Simulation summary

SrMgRhCu (R3m)
functional: r²SCAN
resistivity–mean free path product along the worst axis: 27.6 ×10⁻¹⁶ Ω m²